[BEEF-vdW on rescaled rev-vdW-DF2 geometries] Rh(100) with subsurface interstitial O, weakest-bound O at 5.2 atoms/nm² (3/cell), most stable subsurface site at depth ≤ 2.15 Å, others still adsorbed (remark: the same calculation in rev-vdW-DF2 missed its lab check on pure metals): relative energy (on-surface oxygen taken as zero) = 1.29 eV
[HSE06] cubic AlSb (space group #216), point defect Ar_i, μi = μi(pure element) for every species (remark: a lower state may be missing; not checked against measurements): defect formation energy at mid-gap = 3.28 eV, stable charge state q at midgap EF = 0.00 e, formation energy at the VBM for charge state 0 = 3.28 eV
[r2SCAN+rVV10 on rescaled rev-vdW-DF2 geometries] Ir in place of one Al atom 2.7 Å below the Al-terminated γ-TiAl(110) surface, indices of the four-atom cell (remark: the same calculation in rev-vdW-DF2 missed its lab check on pure metals; the slab may have a lower magnetic state): substitution energy E_sub (Ir on the Al site, elemental solid reference states) = -1.07 eV, impurity segregation energy, E(this site) − E(same site type 5.5 Å deep) = -0.05 eV
[PBEsol on HSE06 geometries] BN (space group F-43m), Ni on B's site, charge -1, spin 1, about Cs symmetry, nucleus: B with 4 N at 1.50 to 1.58 Å, 2.64 Å from the atom with the most spin, mean of 2 alike: ¹¹B isotropic HFCC = -2.40 MHz, dipolar hyperfine coupling T of ¹¹B (A∥ = a_iso + 2T) = 1.06 MHz, e²qQ/h for ¹¹B = -0.60 MHz, Voronoi atomic spin population ρ = -0.001 electrons
[r2SCAN with semicore states] non-crystalline Ga2O3, O atom (bonded to 4 Ga at 1.87 to 2.25 Å), no defects, quench #5 (remark: such values missed their lab check; a learned potential made the glass): nuclear quadrupole coupling constant C_Q of ¹⁷O = 4.26 MHz
[HSE06 on r2SCAN geometries] amorphous InGaZnO_x (In/Ga/Zn molar ratio 1/3/2), O atom (bonded to 1 In, 1 Ga and 1 Zn; 2.35 Å from the defect) at an O vacancy holding one H (charge -1; as H on metal; the missing O was bonded to 2 Ga and 1 Zn; nearest metals Ga at 1.6 Å, Zn at 1.7 Å, Ga at 1.9 Å, Ga at 2.9 Å and Zn at 3.4 Å) (remark: such values missed their lab check; a learned potential made the glass; it may ionize in a larger cell; metals trap two of the electrons, and in HSE06 such forms are almost never as stable as charge +1): nuclear quadrupole coupling constant C_Q of ¹⁷O = 5.43 MHz
[HSE06] nitrogen dangling bond with three Ga neighbours plus an added F atom, near the interface of SiO2 grown on the polar faces of GaN, 1.0 Å into the GaN from its (000-1) nitrogen-face interface with SiO2 (interface 2) (remark: one site in one model; the site was built around H, so may be tight; a lower structure may be missing; the passivant doesn't stay bonded at the defect; the defect moves or rebonds away from this site; not checked against measurements): Eb(F) at constant q = -1 (vs. free F atom, Eb > 0 means bound) = 1.82 eV, energy released on binding a free F atom with the Fermi level at the bottom of the GaN conduction band = 2.81 eV
[ωB97X-D3(BJ)] gaseous ZrPh(OMe)3⁻, doublet, anion of: trimethoxo(phenyl)zirconium (remark: the ion is at best metastable): zero-point energy EZP = 5.766 eV
[HSE06] beta-Si3N4 (space group P63/m), Os on Si's site, charge +2, spin 1, about Cs symmetry, nucleus: Si with 4 N at 1.70 to 1.79 Å, 3.17 Å from the atom with the most spin (remark: the ground state is unsure; the isotropic part lacks core polarization): eigenvalue of A(²⁹Si) closest to zero = -1.05 MHz, intermediate-magnitude principal value of the ²⁹Si hyperfine tensor = -1.30 MHz, ²⁹Si A-tensor eigenvalue of greatest magnitude = -3.79 MHz
[HSE06] rutile GeO2 (space group #136), point defect Sc_Ge, charge 0, spin 1/2, about Cs symmetry, nucleus: O with 3 Ge at 1.87 to 1.92 Å, 2.55 Å from the atom with the most spin, mean of 2 alike: isotropic part of the ¹⁷O hyperfine tensor = -3.36 MHz, ¹⁷O anisotropic HFCC A_aniso (A∥ = A_iso + 2A_aniso) = -6.43 MHz, quadrupolar coupling constant χ of oxygen-17 = 7.43 MHz, ηQ = 0.04, Voronoi atomic spin population ρ = 0.032 electrons, l = 0 projected spin population in the atom's PAW sphere = 0.001 electrons
[r²SCAN] amorphous indium-gallium oxide (1:1 In:Ga), O atom (bonded to 3 In; 3.36 Å from the defect) at an O vacancy (charge +2; the missing O was bonded to 1 In and 2 Ga; nearest metals In at 2.4 Å, Ga at 2.9 Å, In at 3.3 Å, Ga at 3.4 Å and Ga at 3.5 Å) (remark: such values missed their lab check; a learned potential made the glass; includes a lasting rearrangement of the glass): nuclear quadrupole coupling constant C_Q of ¹⁷O = 5.08 MHz, asymmetry parameter η of the electric field gradient tensor = 0.49
[one-shot HSE06 on r2SCAN+rVV10 orbitals and geometries] unsupported (001) nanosheet comprising 6 cationic layers of antipolar Pbca-HfO2, indices in the a, b, c = 10.0, 5.2, 5.0 Å setting, adsorbate-free (remark: not checked against measurements; it may have no barrier to the lower form; only metastable): surface energy per unit area (mean of both faces) = 1.8 J/m^2, energy above the bulk monoclinic (P21/c) polymorph = 531.5 meV per cation
[r²SCAN] wurtzite GaN (space group P63mc), B on Ga's site next to interstitial N, charge +3: N Bader charge (one atom, 3.3 Å from the defect center) = -1.59 e, Ga Bader charge (one atom, 3.4 Å from the defect center) = 1.62 e
[HSE06] low quartz (SiO2), S_O–Ga_Si complex, charge +2, spin 1/2, about C1 symmetry, nucleus: O with 1 Si at 1.62 Å and 1 Ga at 1.75 Å, 2.78 Å from the atom with the most spin: isotropic part of the ¹⁷O hyperfine tensor = -19.4 MHz, ¹⁷O anisotropic HFCC A_aniso (A∥ = A_iso + 2A_aniso) = -6.30 MHz, quadrupolar coupling constant χ of oxygen-17 = -6.00 MHz, ηQ = 0.23, Voronoi atomic spin population ρ = 0.041 electrons, l = 0 projected spin population in the atom's PAW sphere = 0.002 electrons
[HSE06] rutile SnO2 (space group P42/mnm), In on Sn's site next to In on Sn's site, charge 0, spin 1, about Cs symmetry, nucleus: Sn with 6 O at 2.01 to 2.13 Å, 2.13 Å from the atom with the most spin: Voronoi atomic spin population ρ = -0.007 electrons, l = 0 projected spin population in the atom's PAW sphere = -0.004 electrons, local p-channel spin population (PAW-sphere projection) = -0.007 electrons, d-orbital spin population in the atom's PAW sphere = -0.003 electrons, Nf↑ − Nf↓ in the atom's PAW sphere = 0.001 electrons
[HSE06] alpha-Al2O3 (space group #167), point defect As_O, total magnetic moment 1 μB for q = +2 and 0 μB for q = +1 (remark: one charge is never the lowest (negative U); such barriers missed their lab check, and real ones can be far lower): classical activation energy for electron capture at charge +2, from the CC diagram = 2.26 eV, Marcus-theory energy barrier to electron capture, initial charge +2 = 2.42 eV, classical barrier for hole capture at charge state +1 (configuration-coordinate diagram) = 0.69 eV, hole capture barrier from Marcus theory (initial charge state +1) = 0.46 eV
[r²SCAN] ordered Hf0.5Zr0.5O2 (space group #7), Va_O–Si_Hf complex, on the O sublattice with 2 Hf and 1 Zr neighbours, average bond length 2.11 Å, total magnetization 1 μB for q = -1 and 0 μB for q = -2 (remark: it has rearranged away from the named sites; such energies were too low in their lab check): E_abs for electron photoemission to the conduction band from q = -2 (vertical) = 1.37 eV
[rev-vdW-DF2] surface reaction Al(C2H5)Cl2* → AlCl2* + C2H5* on η2 CuAl(001) (Al/Cu termination, b < c < a setting) (remark: this method puts whole depositions too far uphill): ΔE of reaction with adsorbates at infinite separation = 0.23 eV
[PBEsol + Kubo-Greenwood] RuAl (space group Pm-3m), randomly placed Zr atoms on Al sites, 6.1 per 100 lattice sites, or 12% of the Al sites, atoms at rest, averaged over directions: residual (zero-temperature) resistivity = 25.4 micro-ohm cm, specific residual resistivity of the defects ρ0/c = 4.1 μΩ cm per % of sites
[ωB97M-V//ωB97X-D3(BJ)] post-reaction adduct of the vapor-phase silylation Hf(N(CH3)2)4 + Si2H6 → Hf(N(CH3)2)3(SiH3) + SiH3N(CH3)2, in the singlet electronic state (remark: not checked against measurements): ΔH(298 K) relative to separated reactants = -11.1 kJ/mol
[rev-vdW-DF2] adlayer of CHC on the Al-terminated (110) facet of ZrAl3 in the D0₂₃ structure, slab area 1.47 × 10⁻¹⁴ cm² per cell (remark: the surface itself rearranges; lies above a mixture of thinner and denser layers in rev-vdW-DF2): Φ(θ = 10.9 nm⁻²) = 3.32 eV, mean net charge per adsorbate from Bader analysis, coverage 10.9 per nm² = -1.98 e
[DD-PBE0 on HSE06 geometries] anatase TiO2 (space group I41/amd), Al on Ti's site next to interstitial H, charge +1, spin 1/2, about Cs symmetry, nucleus: H with 1 O at 0.98 Å, part of the defect, 3.83 Å from the atom with the most spin (remark: a lower, rearranged state exists): isotropic hyperfine constant a of the ¹H nucleus = -0.41 MHz, electron–nuclear dipolar coupling A_dip of ¹H (A∥ = A_iso + 2A_dip) = 1.17 MHz, Voronoi atomic spin population ρ = 0.000 electrons
[PBEsol on HSE06 geometries] 4H-SiC, Va_C–Sc_Si complex, 4H polytype, charge -2, spin 1/2, on the hexagonal site of C and the quasi-cubic site of Si, about Cs symmetry, nucleus: Si with 4 C at 1.85 to 1.89 Å, 5.25 Å from the atom with the most spin, mean of 2 alike (remark: the isotropic part lacks core polarization): ²⁹Si isotropic hyperfine coupling constant = -10.5 MHz, b(²⁹Si) (A∥ = a + 2b) = -1.09 MHz
[r²SCAN] amorphous In-Zn oxide (In:Zn = 2:1), O atom (bonded to 4 In; to 3 In without the defect; 3.58 Å from the defect) at an O vacancy (charge +2; the missing O was bonded to 2 In and 1 Zn; nearest metals In at 2.1 Å, Zn at 2.4 Å, In at 3.0 Å, Zn at 3.0 Å and In at 3.2 Å) (remark: not checked against measurements; a learned potential made the glass; includes a lasting rearrangement of the glass; without the cell's charged background, about 0.2 eV higher per unit of positive charge; with the core hole its sign may differ): initial-state O 1s core-level shift (CLS) from the mean O binding energy in the defect-free film = 0.53 eV, initial-state ΔBE(O 1s) vs. the same atom without the defect = 0.10 eV
[LAK with a full core hole on r2SCAN geometries] amorphous In-Zn oxide (In:Zn = 1:2), O atom (neighbours In at 2.12 Å (which has 6 O), In at 2.18 Å (6 O), Zn at 2.20 Å (5 O), In at 2.28 Å (5 O)), defect-free, quenched sample 6, 1 eV broadening, energy scale calibrated to ZnO's measured peak (remark: not checked against measurements; a learned potential made the glass): X-ray absorption cross-section σ at O K-edge peak 1 of 4 = 0.99 Mb, O K-edge XAS intensity at the top of peak 2 of 4 (as a cross section) = 0.64 Mb, O K-edge XANES intensity at the top of peak 3 of 4 (as a cross section) = 0.73 Mb, O K-edge absorption cross section at the 4th of 4 peaks = 0.40 Mb
[r2SCAN with semicore states] amorphous In-Ga-Zn oxide (In:Ga:Zn = 2:1:2), 28 Zn atoms, defect-free, quenched sample 5 (remark: such values missed their lab check; a learned potential made the glass): overall mean magnitude of the ⁶⁷Zn NMR quadrupolar coupling C_Q = 21.7 MHz, mean absolute ⁶⁷Zn quadrupolar coupling constant C_Q over the 23 sites coordinated by 4 O atoms = 23.2 MHz, mean absolute ⁶⁷Zn quadrupolar coupling constant C_Q over the 5 sites coordinated by 5 O atoms = 14.8 MHz
[PBEsol (partly with r2SCAN force constants) + T-matrix] bixbyite In2O3, point defect B_In, In site with C2 symmetry, neutral charge state, off-site B resembling an interstitial-vacancy pair (remark: not checked against measurements): f_res,min from the phonon scattering phase shifts, sharp or broad resonance = 2.0 THz
[HSE06] O vacancy near the interface of HfO2/SiO2 on Si(001) (model 2), amorphous SiO2 at its second interface with HfO2 (interface 3), 2.8 Å into the SiO2, Si coordination 2 (remark: one site in one model; the carrier is trapped on other atoms nearby; its rebonding leaves an atom further out short of a bond; the defect moves or rebonds away from this site; not converged with the cell's size; this method missed its lab check): effective Hubbard correlation energy U of the defect at charge +1 = -2.55 eV
[r²SCAN] Ge-doped cubic BN (F-43m) with 3.12% of the N sites substituted (2.7×10²¹ cm⁻³), periodic dopant array, charge state q = 0, cell fixed to the undoped r2SCAN lattice, local symmetry 3m (remark: not checked against measurements; another form is close in energy, and other methods may prefer it): mean Ge nearest-neighbour bond length = 1.834 Å, shortest nearest-neighbour bond length at the germanium atom = 1.809 Å, d_max(Ge–NN) = 1.908 Å, shift of Ge away from its nominal lattice site = 0.05 Å, net magnetic moment per dopant = 1 Bohr magnetons, average first-shell distance around the replaced atom in the undoped lattice = 1.563 Å
[r2SCAN-D4/SMD//B3LYP-D4] aqueous-phase Si–Cl cleavage through NH3 attack on a Si(SiH3)3–Cl cluster representing silicon after halogen etching, associative pathway, 3 additional explicit waters, etchant concentration 1 mol/L (remark: this method missed its lab check; the change with temperature is unreliable; rough, as its top isn't a saddle): log10 of the reaction rate per bond in 1/s from the Eyring equation at 80 °C with 1 M etchant = 4.8
[PBEsol on r2SCAN geometries] orthorhombic ZrSi2 (space group #63), Cu diffusion by exchange with a vacancy, Zr-site substitution with a V_Zr partner, c < a < b setting (remark: not checked against measurements; activation energies built on it missed their lab check): activation energy for migration in the [100] direction = 3.35 eV, upper bound on the migration barrier within the (010) plane = 3.72 eV, upper bound on the barrier to 3D long-range migration, Em = 5.45 eV, highest saddle-point energy for solute jumps, relative to the most stable solute–vacancy pair = 3.35 eV
[r²SCAN] amorphous InGaZnO_x (In/Ga/Zn molar ratio 1/2/1), O atom (bonded to 3 Ga; 2.62 Å from the defect) at an O vacancy holding one H (charge -1; as H on metal; the missing O was bonded to 1 In, 1 Ga and 1 Zn; nearest metals Ga at 1.6 Å, Zn at 1.7 Å, In at 2.5 Å, Zn at 3.2 Å and Ga at 3.2 Å) (remark: such values missed their lab check; a learned potential made the glass; metals trap two of the electrons, and in HSE06 such forms are almost never as stable as charge +1): nuclear quadrupole coupling constant C_Q of ¹⁷O = 4.95 MHz, asymmetry parameter η of the electric field gradient tensor = 0.65